{"formula": "S1 Sb2 Te2", "sg": "R3m", "xc": "PBE+D3(BJ)", "volume [Å³ per atom]": 28}
{"formula": "fluorite-type PtAl2", "case": "-1% (001) biaxial strain", "xc": "RPBE", "remark": "without LO-TO splitting", "highest zone-center phonon frequency [cm⁻¹]": 289}
{"formula": "Ge1 Ni1 Pd1 Si1", "sg": "Pmn21", "xc": "GGA-PBE", "lattice constant a [Å]": 3.341, "lattice constant b [Å]": 5.727, "lattice constant c [Å]": 6.047, "density [g/cm³]": 7.632, "mean distance to the nearest neighbour [Å]": 2.408, "shortest distance from Pd to its first shell of neighbours [Å]": 2.459}
{"formula": "Bi1 Mn1 Rb1", "sg": "P4/nmm", "xc": "LAK", "volume [Å³ per atom]": 36}